First-principles data

Compound, Functional, Energy from the start [eV]
"Si: silicon with 1 B and 1 C added, in charge state +1, structure 32946a", PBEsol, 0.21
"HfO2: monoclinic HfO2 with 3 C, 1 F and 1 H added, and 3 O removed, in charge state +2, structure 97d74b", PBEsol, -4.86